Simulation summary

Cr$_{4}$GeTe$_{8}$ (F$\bar{4}$3m), (110) facet, terminated by Te (out of CrTe$_{2}$) over CrTe (out of CrTe$_{2}$) and Cr$_{2}$GeTe$_{4}$ / r2SCAN+rVV10 / Δz of surface Te (positive away from the slab center): -0.11 Å
GdCoSi$_{3}$ (I4mm), (100) facet, terminated by GdCoSi$_{3}$ over GdCoSi$_{3}$ / r²SCAN / Δz of surface Gd (positive away from the slab center): -0.13 Å / Δz of surface Co (positive away from the slab center): -0.10 Å
cobalt metaborate (C2/c), (100) facet, terminated by B over 2 O / r2SCAN+U / Δz of surface B (positive away from the slab center): -0.28 Å
Y$_{3}$P$_{2}$Se (P$\bar{3}$m1), (0001) facet, terminated by half a layer of Se over Y / r²SCAN / Δz of surface Se (positive away from the slab center): -0.12 Å
Mg$_{2}$GaPN$_{4}$ (Pmn2$_{1}$), (230) facet, terminated by MgGa (out of Mg$_{4}$Ga$_{2}$P$_{2}$N$_{4}$) over N, N, Mg$_{3}$GaP$_{2}$N$_{4}$ (out of Mg$_{4}$Ga$_{2}$P$_{2}$N$_{4}$) and N / r²SCAN / Δz of surface Ga (positive away from the slab center): -0.32 Å / Δz of surface Mg (positive away from the slab center): -0.06 Å
α-niobyl phosphate, (001) facet, terminated by O (out of NbO) over Nb (out of NbO) and 4 O / r²SCAN / Δz of surface O (positive away from the slab center): 0.14 Å
ErSF (P4/nmm), (101) facet, terminated by S over F / r²SCAN / Δz of surface S (positive away from the slab center): 0.07 Å
Ba$_{2}$TiS$_{4}$ (P2$_{1}$/m), (001) facet, terminated by Ba over S / r2SCAN+rVV10 / Δz of surface Ba (positive away from the slab center): -0.34 Å